Task: estimate the r2SCAN+rVV10 result for CaBaTe2 (space group R-3m).
Answer: volume 37.3 Å³/atom

Task: estimate the HSE06 result for Be4Se3S (space group P3m1).
Answer: volume 16.4 Å³/atom